the MgBe₂S₃ (010) surface (Cc) (5.5-Å-thick slab) was studied in evGW0@PBEsol, where its calculated smallest direct gap equals 5.487 eV.
Within r2SCAN, BaIrGe (P4/nmm) is found to have a density of states within about 0.2 eV of the Fermi level of 0.627 states/eV per atom.
A neutral Fe vacancy (site 3 of 3) in HfTaFe4 (P-3m1) (36-atom cell, from the pure elements) was studied in PBEsol (remark: doubtful), where its formation energy equals 2.66 eV.
A neutral fluorine vacancy (VF) in NbGaF₆ (R3̄) (supercell size: 32 atoms) was studied in r2SCAN, where its net spin moment of the cell equals 1 μB and its largest spin moment on one atom equals 0.440 μB.
A neutral tin-on-titanium antisite (SnTi) in Ba₂SnTiO₆ (Fm3̄m) (40-atom supercell, referenced to the pure elements) was studied in r2SCAN (remark: doubtful), where its formation energy equals 4.94 eV.
A neutral He interstitial in SrCuP (P-6m2) (24-atom cell, from the pure elements) was studied in AM05 (remark: doubtful: it includes the strain energy of another functional's geometry), where its formation energy equals 1.01 eV.
The (100) surface of Zr2Sn (Pnma) (11.8 Å film) was studied in r2SCAN, where its mean distance to the nearest neighbour equals 2.977 Å, its distance between the film's outermost nuclei equals 10.38 Å and its shortest distance between two atoms equals 2.920 Å.
Lanthanum incorporated on the barium sublattice (LaBa) in barium disilicide (R3̄m) (sublattice concentration 1/8) was studied in r2SCAN (remark: doubtful), where its density of states within about 0.4 eV of the Fermi level equals 0.253 states/eV per atom.
Within PBEsol+DMFT, TiCrGa6 (P4/mmm) is found to have a largest lasting moment of a d shell in the paramagnet of 1.943 μB and a largest instantaneous moment of a d shell of 2.688 μB.
Within evGW@r2SCAN, B substituting for C in RbCrC2O6 (R-3) (1 in 8) is found to have a calculated widest gap near the Fermi level of 3.069 eV and a calculated gap between filled and empty levels of 2.520 eV.
Within r2SCAN, the CaAg₂Zn₂ (100) surface (I4/mmm) (6.2-Å-thick slab) is found to have a calculated band gap of 0.00 eV.
Within r2SCAN+D3(BJ)-ATM, Ru3CuAl2 (P-3m1) is found to have a density of states within about 0.2 eV of the Fermi level of 1.027 states/eV per atom.
Within r2SCAN, GaAl₆P₂As₅ (Imm2) is found to have a lattice constant a of 3.973 Å, a lattice constant b of 3.974 Å and a lattice constant c of 39.30 Å.
ordered Hf₂.₅Ti₀.₅Si₂ (P4/m) was studied in MS2, where its density of states within about 0.4 eV of the Fermi level equals 0.711 states/eV per atom.
Within r2SCAN, the (001) surface of CaPtH4 (Immm) (10.2 Å film) is found to have an ionization energy of 6.34 eV.
La₄Ir₃RhAu₂ (Cm) was studied in MACE-MPA-0 (machine-learned potential), where its bulk modulus equals 88 GPa.
A (10-10) film of YRhZn (about 12 Å thick (on the ordered crystal's own axes)) was studied in HISS+SOC, where its work function equals 3.06 eV.
The (111) surface of UN2 (Fm-3m) (9.0 Å film) was studied in mTASK, where its electron affinity equals 3.85 eV.
A neutral niobium vacancy (VNb) in Y₃NbO₇ (C222₁) (supercell size: 44 atoms) was studied in r2SCAN, where its net spin moment of the cell equals 5 μB and its largest spin moment on one atom equals 0.944 μB.
Within r2SCAN, the W₃Mo₄ (110) surface (C2/m) (4.3-Å-thick slab) is found to have a surface energy of 3.25 J/m2.
GaBiTe2 (R-3m) was studied in r2SCAN (remark: doubtful), where its hole mass (harmonic mean over directions) equals 0.055 m_e.
Within HSE06, a neutral selenium vacancy (VSe) (site 1 of 5) in NbW₃S₃Se₅ (Pm) (24-atom supercell, referenced to the pure elements) (remark: doubtful: it includes the strain energy of another functional's geometry) is found to have a formation energy of 2.31 eV.
The (10-10) surface of CoNi3 (R-3m) (4.2 Å film) was studied in r2SCAN, where its calculated band gap equals 0.00 eV.
YCo₄Ni₈ (C2/m) was studied in r2SCAN, where its lattice constant a equals 9.432 Å, its lattice constant b equals 8.237 Å and its lattice constant c equals 4.595 Å.
A neutral strontium vacancy (VSr) in Sr₂IrInO₆ (C2/m) (30-atom supercell, referenced to the pure elements) was studied in mBEEF (remark: doubtful: it includes the strain energy of another functional's geometry), where its formation energy equals 6.88 eV.
In5PAs4 (I4/mmm) was studied in PBEsol, where its density of states within about 0.2 eV of the Fermi level equals 0.536 states/eV per atom.
KRbAsOF₅ (Imm2) was studied in PBEsol+D3 (remark: doubtful: it includes the strain energy of another functional's geometry), where its energy of mixing from Rb2AsOF5 and K2AsOF5 in the I4mm structure equals 3.720 meV/atom.
the NbNiGe (100) surface (Pnma) (6.2-Å-thick slab) was studied in r2SCAN, where its work function equals 4.77 eV.
ordered K₁.₇₅Na₀.₂₅O (Imm2) was studied in optB88-vdW, where its volume equals 24.3 Å³/atom.
the Ti₂PtAgAl₂ (112̄0) surface (P6̄m2) (8.8-Å-thick slab) was studied in optB88-vdW (remark: doubtful: it includes the strain energy of another functional's geometry), where its surface energy equals 1.66 J/m2.
Niobium incorporated on the molybdenum sublattice (NbMo) in Ta₃W₂Mo (P3m1) (sublattice concentration 1/6) was studied in r2SCAN+rVV10, where its density of states within about 0.4 eV of the Fermi level equals 0.744 states/eV per atom.
A neutral gold-on-magnesium antisite (AuMg) (next to 2 Au and 10 Mg) in Mg₇Au (Fm3̄m) (64-atom host supercell, Au-rich regime) was studied in MACE-MPA-0 (machine-learned potential), where its formation energy equals -1.27 eV.